Simulation summary

Crystal, Space group, Method, Heat of formation [eV per atom]
Al5Ni2RhRu2, P4mm, PBEsol, -0.75
Mn6Fe3Co2Ge, Cmmm, PET-OMat-S (machine-learned potential), -0.03